{"compound": "barium lead telluride (BaPbTe2)", "space_group": "R-3m", "method": "r2SCAN+rVV10", "V/N [A^3/atom]": 39}